With optB88-vdW on rev-vdW-DF2 geometries, we obtain for an ordered monolayer of the phosphonic acid C6H6F9O3P (R-PO(OH)2 → RPO3H* + ½ H2, R = 1H,1H,2H,2H-perfluorohexyl) on clean Mo(110) (coverage 3.58 molecules nm⁻², 1 per surface cell) (remark: this kind of calculation missed its lab check; such changes were mostly too negative; noisy by about 0.05 eV) a coating-induced work function change of -0.15 eV.

Calculations on an ordered monolayer of the thiol C11H24OS (R-SH → RS* + H*, R = 11-hydroxyundecyl, H* on a surface anion) on clean anatase TiO2(101) surface (coverage 5.17 molecules nm⁻², 2 per surface cell) with optB88-vdW on rev-vdW-DF2 geometries (remark: this kind of calculation missed its lab check; such changes were mostly too negative; protons moved, so the layer isn't quite the equation's product) yield a work function shift ΔΦ on coating (vacuum-level step, excluding band bending) of -0.44 eV.

With r2SCAN+rVV10 on rev-vdW-DF2 geometries, we obtain for an ordered monolayer of the phosphonic acid C6H7O3P (R-PO(OH)2 → RPO3H* + H*, R = phenyl, H* on a surface anion) on pristine (0001) face of the α polymorph of Al2O3 (coverage 3.41 molecules nm⁻², 2 per surface cell) (remark: this kind of calculation missed its lab check; such changes were mostly too negative; protons moved, so the layer isn't quite the equation's product; includes a rearrangement of the surface) a work function shift ΔΦ on coating (vacuum-level step, excluding band bending) of -0.62 eV.

Calculations on an ordered monolayer of the phosphonic acid C12H27O3P (R-PO(OH)2 → RPO3* + H2, R = dodecyl) on bare TiN(100) (3.74 molecules per nm², 1 per cell) with optB88-vdW on rev-vdW-DF2 geometries (remark: this kind of calculation missed its lab check; such changes were mostly too negative; noisy by about 0.05 eV) yield a coating-induced work function change of 0.69 eV.

Calculations on an ordered monolayer of the carboxylic acid C7H6O2 (R-COOH → RCOO* + ½ H2, R = phenyl) on bare Cu(100) (3.94 molecules per nm², 2 per cell) with BEEF-vdW on rev-vdW-DF2 geometries (remark: this kind of calculation missed its lab check; such changes were mostly too negative) yield a coating-induced work function change of -0.94 eV.

Calculations on an ordered monolayer of the phosphonic acid C12H27O3P (R-PO(OH)2 → RPO3* + H2, R = dodecyl) on clean Ru(0001) (coverage 3.17 molecules nm⁻², 1 per surface cell) with r2SCAN+rVV10 on rev-vdW-DF2 geometries (remark: this kind of calculation missed its lab check; such changes were mostly too negative) yield a coating-induced work function change of -0.91 eV.

Calculations on an ordered monolayer of the alkene C4H8 (Si-H* + R-CH=CH2 → Si-CH2CH2R*, R = ethyl) on Si(111), with one H on each top Si atom (3.13 molecules per nm², 2 per cell) with rev-vdW-DF2 (remark: this kind of calculation missed its lab check; such changes were mostly too negative) yield a work function shift ΔΦ on coating (vacuum-level step, excluding band bending) of -0.63 eV.

Calculations on an ordered monolayer of the alcohol C8H18O (R-OH → RO* + ½ H2, R = octyl) on clean W(110) (coverage 4.72 molecules nm⁻², 1 per surface cell) with optB88-vdW on rev-vdW-DF2 geometries (remark: this kind of calculation missed its lab check; such changes were mostly too negative; noisy by about 0.05 eV) yield a coating-induced work function change of -2.34 eV.

With r2SCAN+rVV10 on rev-vdW-DF2 geometries, we obtain for an ordered monolayer of the thiol C4H10S (R-SH → RS* + H*, R = butyl, H* on a surface anion) on bare monoclinic HfO2(-111) (2.29 molecules per nm², 1 per cell) (remark: this kind of calculation missed its lab check; such changes were mostly too negative) a work function shift ΔΦ on coating (vacuum-level step, excluding band bending) of -0.76 eV.

With rev-vdW-DF2, we obtain for an ordered monolayer of the phosphonic acid C2H7O3P (R-PO(OH)2 → RPO3H* + H*, R = ethyl, H* on a surface anion) on pristine m-WO3(001) (coverage 3.69 molecules nm⁻², 2 per surface cell) (remark: this kind of calculation missed its lab check; such changes were mostly too negative; protons moved, so the layer isn't quite the equation's product) a work function shift ΔΦ on coating (vacuum-level step, excluding band bending) of -1.81 eV.

With rev-vdW-DF2, we obtain for an ordered monolayer of the thiol C2H6S (R-SH → RS* + ½ H2, R = ethyl) on clean Ag(111) (coverage 3.97 molecules nm⁻², 2 per surface cell) (remark: this kind of calculation missed its lab check; without the metal adatoms that real thiolates bind; such changes were mostly too negative) a coating-induced work function change of -0.61 eV.

Calculations on an ordered monolayer of the silanetriol C11H27NO3Si (O-H* + R-Si(OH)3 → O-Si(OH)2R* + H2O, R = 11-aminoundecyl) on silanol-terminated (101) alpha-cristobalite SiO2 with 4.9 Q³ Si-OH sites per nm² (coverage 2.45 molecules nm⁻², 1 per surface cell) with optB88-vdW on rev-vdW-DF2 geometries (remark: this kind of calculation missed its lab check; such changes were mostly too negative; the silanes aren't cross-linked) yield a work function shift ΔΦ on coating (vacuum-level step, excluding band bending) of 0.61 eV.

Calculations on an ordered monolayer of the amine C6H7N (R-NH2 → RNH2*, R = phenyl) on bare Co(0001) (3.81 molecules per nm², 2 per cell) with optB88-vdW on rev-vdW-DF2 geometries (remark: this kind of calculation missed its lab check; such changes were mostly too negative; noisy by about 0.05 eV) yield a coating-induced work function change of -2.10 eV.

Calculations on an ordered monolayer of the phosphonic acid C10H6F17O3P (R-PO(OH)2 → RPO3H* + H*, R = 1H,1H,2H,2H-perfluorodecyl, H* on a surface anion) on unmodified Cu2O (111) surface (coverage 1.61 molecules nm⁻², 1 per surface cell) with r2SCAN+rVV10 on rev-vdW-DF2 geometries (remark: this kind of calculation missed its lab check; such changes were mostly too negative; a non-stoichiometric surface may be more stable; protons moved, so the layer isn't quite the equation's product; includes a rearrangement of the surface) yield a work function shift ΔΦ on coating (vacuum-level step, excluding band bending) of -1.19 eV.